Calculations on P-3m1 PtSe2(0001) on Fm-3m KH(110) with r2SCAN+rVV10 yield a smallest cross-interface atomic separation of 3.02 angstrom and a potential step due to the interface dipole of 1.38 eV. Calculations on BaPd(010) [Cmcm] deposited on PtIn$_{2}$(110) [Fm-3m], lattice match 2 with r2SCAN+rVV10 yield a work of interfacial separation of 1.43 J/m2, a smallest cross-interface atomic separation of 2.82 angstrom and a contact potential difference Φ(BaPd) − Φ(PtIn$_{2}$) of -2.26 eV.